Calculated properties

[a collision-limit estimate on r²SCAN-D4//PBE0-D3(BJ) with Lindemann falloff] the gas-phase reaction Ni(PF3)4 → Ni(PF3)3 + PF3 (remark: not checked against measurements): log10(k_max / s⁻¹) at 300 °C in 100 Pa N2, with k_max an upper bound on the rate constant = 4.1